Computed values

CHC(CF3)(O)O* → CHC(CF3)O* + O* on Ir(100) was studied in r2SCAN+rVV10//rev-vdW-DF2 (remark: not checked against measurements), where its ΔEr (each adsorbed species calculated separately) equals -0.70 eV.

Within LAK on r2SCAN geometries, a Ga atom (bonded to 4 O; 3.70 Å from the defect) at an O vacancy holding one H (charge -1; as H on metal; the missing O was bonded to 3 Ga; nearest metals Ga at 1.9 Å, Ga at 2.1 Å, Ga at 2.4 Å, Ga at 2.7 Å and Ga at 3.4 Å) in amorphous In-Ga oxide (In:Ga = 1:2) (remark: such values missed their lab check; a learned potential made the glass; it may ionize in a larger cell; metals trap two of the electrons, and in HSE06 such forms are almost never as stable as charge +1) is found to have a ⁷¹Ga quadrupole coupling constant (C_Q) of -11.3 MHz.

Within rev-vdW-DF2//r2SCAN+rVV10, SiHCl3 on Si(111) whose top Si atoms each carry one Cl (0.87 intact molecules per nm²) (remark: not checked against measurements) is found to have an adsorption energy E_ads (negative = exothermic) of -0.27 eV.

Within DD-r2SCAN + one-dimensional multiphonon theory with HSE06 coupling, the F_i–F_i pair in GaInO4Zn (P2/m) (ordered-cation model, N↑ − N↓ equivalent to 1 μB at q = -1 and 0 μB at q = -2, q = -2 not in its lowest-energy configuration but a metastable one) (remark: one charge is never the lowest (negative U); other routes probably dominate; such values missed their lab check badly, and real capture can be far faster) is found to have a direct non-radiative multiphonon capture cross-section for electrons at 300 K, defect initially in charge state -1 of 5e-18 cm².

Within harmonic transition-state theory on RPBE//rev-vdW-DF2, SiH2I2* → SiHI2* + H* on the Si-terminated Mo3Si(110) surface with 3.7 N(CH3)2/nm² preadsorbed (1.35 nm² of surface per periodic cell) (remark: the layer rearranges into a higher form than its reference, and a lower one may exist; the search may have missed a lower arrangement of the layer; any barrier to entering the layer is left out) is found to have a log₁₀ of the reaction probability per gas-surface collision at 300 °C, without blocking by the layer of -11.6.

An O atom (bonded to 1 In and 2 Ga; 3.80 Å from the defect) at an O vacancy (charge 0; the missing O was bonded to 1 In and 2 Ga; nearest metals Ga at 1.3 Å, In at 1.9 Å, Ga at 2.0 Å, Zn at 3.3 Å and Ga at 3.4 Å) in amorphous In-Ga-Zn oxide (In:Ga:Zn = 1:4:1) was studied in r²SCAN (remark: not checked against measurements; a learned potential made the glass; with the core hole its sign may differ), where its initial-state ΔBE(O 1s) vs. the O mean in the defect-free film equals -0.25 eV and its O 1s binding energy shift in the initial-state approximation, relative to the same atom without the defect equals -0.01 eV.

the gas-phase dissociative electron attachment e⁻ + Fe(O2CH)2 → Fe(O2CH)⁻ + O2CH was studied in CCSD(T)//ωB97X-D3(BJ) (remark: not checked against measurements), where its thermochemical reaction threshold ΔE(0 K) equals 4.17 eV.

the intermediate in the aqueous cleavage of the Ge-Ge bond of Ge(GeH3)2(OH)-GeH3 (a cluster model of germanium) by F⁻ with NH4⁺ (3 further explicit waters, etchant at 1 mol/L, its parts already together, direct path with no adduct; at this point: with the bond broken and a new group on the center) was studied in ωB97M-V/SMD//B3LYP-D4, where its central Ge atomic charge (IAO) equals 0.92 e, its q_IAO(leaving Ge) equals -0.38 e and its Wiberg bond index of the newly formed Ge–F bond equals 0.51.

An In atom (bonded to 6 O; 2.73 Å from the defect) at interstitial H (charge -1; as a hydroxyl; nearest metals In at 2.5 Å, In at 2.6 Å, In at 2.7 Å, Ga at 2.8 Å and Ga at 3.1 Å) in amorphous In-Ga-O with In:Ga = 2:1 was studied in r²SCAN (remark: not checked against measurements; a learned potential made the glass; metals trap two of the electrons, and in HSE06 such forms are almost never as stable as charge +1; includes a lasting rearrangement of the glass; without the cell's charged background, about 0.2 eV higher per unit of positive charge; with the core hole its sign may differ), where its initial-state ΔBE(In 1s) vs. the In mean in the defect-free film equals -0.10 eV and its In 1s binding energy shift in the initial-state approximation, relative to the same atom without the defect equals 0.10 eV.

a single adatom of Co on Al(111) with one quarter of its top-layer sites taken by Zn was studied in r2SCAN+rVV10 (remark: not checked against measurements; a lower site may have been missed; the adatom is metastable, as it's lower once it enters or rearranges the surface; functionals disagree on its spin; the added element's arrangement is assumed), where its minimum activation energy for surface diffusion by hopping equals 0.183 eV.

Within r2SCAN+rVV10, a gain peak (mostly the O-C stretch of CH2 bonded to C and O) in the infrared difference spectrum (after less before, reacting groups only, field normal to the surface, 20 cm-1 line width) of the step O-H* + SiMe3(OEt) → O-SiMe2(OEt)* + CH4 on a-SiO2 surface at a coverage of 4.1 OH/nm² (cell covering 1.5 square nanometres) (remark: not checked against measurements; one small patch, and a learned potential made the glass; the product may have lower forms) is found to have a gain in integrated IR intensity per cell, taken as that of one line of matching height of 4.8 km/mol.

Within r²SCAN, an ordered alloy with boron at a site fraction x = 1/8 on the aluminum sublattice of AlN (P6_3mc) (hexagonal wurtzite, P3m1-symmetric Al7BN8 cell with no net charge, stretched along [0001], free of lateral and shear stress) (remark: the structure may change to another form before the highest stress) is found to have a true axial stress σt under 14.4% tensile strain of 28.6 GPa, a true axial stress σt under 14.7% tensile strain of 29.1 GPa, a true axial stress σt under 15.3% tensile strain of 30.2 GPa, a true axial stress σt under 16.6% tensile strain of 32.1 GPa, a true axial stress σt under 17.8% tensile strain of 33.2 GPa and a true axial stress σt under 18.4% tensile strain of 33.5 GPa.

Within r²SCAN, vacancy-compensated La-doped HfO2 in the antipolar Pbca structure, 6.25% La on cation sites, 1.56% V_O on O sites (0% biaxial strain relative to the polar phase's (001) plane, lowest-energy orientation for this phase, one Hf30La2O63 SQS cell) (remark: not checked against measurements) is found to have a relative energy with respect to the ferroelectric Pca2_1 film of -6.2 meV per formula unit.

Within HSE06 on r2SCAN geometries, an O atom (bonded to 2 Ga and 1 Zn; 3.99 Å from the defect) at interstitial H (charge +1; as a hydroxyl; nearest metals Ga at 2.3 Å, Zn at 2.6 Å, Zn at 2.6 Å, Ga at 3.0 Å and Zn at 3.3 Å) in amorphous Ga-Zn-O with Ga:Zn = 2:1 (remark: such values missed their lab check; a learned potential made the glass) is found to have a ¹⁷O quadrupole coupling constant (C_Q) of 2.68 MHz.

Within HSE06, a Ge vacancy near the interface of SiO2 on Si0.5Ge0.5(001) strained to Si (6.2 Å into the Si0.5Ge0.5 from interface 2, at a site bonded to 2 Ge + 2 Si) (remark: one site in one model; one charge is only metastable; not converged with the cell's size; this method missed its lab check) is found to have an Et − Ev (+1/0), Si0.5Ge0.5 of -0.31 eV, a trap level (+1/0) below EC of Si0.5Ge0.5 of 1.05 eV, a thermodynamic transition level ε(+1/0) relative to the valence band maximum of amorphous SiO2 of 4.38 eV and a separation between the amorphous SiO2 conduction-band edge and the +1/0 trap level, EC − Et of 3.09 eV.

Within PBEsol ΔSCF on r2SCAN+rVV10 geometries, a surface O atom (bonded to H and Hf, and to Ge of the adsorbate; 0.1 Å below the adsorbate-free surface's top heavy atom; one of 2 alike) beside intact adsorbed GeCl4 on a-HfO2 with OH coverage of 6.7 nm⁻² (adsorbate coverage of 0.84 per nm²) (remark: its lab check passed, but had no case like this; one small patch, and a learned potential made the glass; at best metastable, as a reacted form is lower) is found to have an O 1s BE (vs. E_vac of the adsorbate-free surface, one-point calibration to experiment) of 536.65 eV and an O 1s chemical shift referenced to the substrate's own O 1s line of 2.14 eV.